compound & space group & theory & volume per atom [A^3/atom] \\
\hline
Nb1 W3 & Pm-3m, cubic & r²SCAN & 16.8 \\